Simulation summary

* amorphous As2Se3, reaction As-Se + NH3 → As-NH2 + H-Se of one molecule with one As-Se bond, at one 2.43 Å bond picked for a low transition state and for a low product, with the attacked As bonded to 3 Se, and the leaving Se to 2 As at an angle of 91° to the bond: rev-vdW-DF2 on r²SCAN+rVV10 geometries (remark: not checked against measurements; a learned potential made the glass) ΔE(free molecule + empty glass → pre-reaction complex) -0.24 eV